Calculated properties

At the transition-state theory on rev-vdW-DF2//r2SCAN+rVV10 level, the etch step (*O)3SiF + HCl(g) → (*O)2SiClF + *OH (HCl breaking the Si-O back bond; once the site has reacted with 1 HF) on bare α-quartz SiO2(0001), closed by siloxane bridges (1.44 nm² cell) (remark: r2SCAN+rVV10 missed its lab check on barriers) shows a log10 of the forward rate per vacant site (s⁻¹) from the gas at a reactant partial pressure of 1 Torr and 25 °C of -16.0, a log10 of the forward rate per vacant site (s⁻¹) from the gas at a reactant partial pressure of 1 Torr and 250 °C of -8.2, a log10 of the forward rate per vacant site (s⁻¹) from the gas at a reactant partial pressure of 1 Torr and 600 °C of -3.9, a log₁₀[k(25 °C)/s⁻¹] for reaction from the adsorbed complex of -10.4 and a log₁₀[k(250 °C)/s⁻¹] for reaction from the adsorbed complex of -1.3.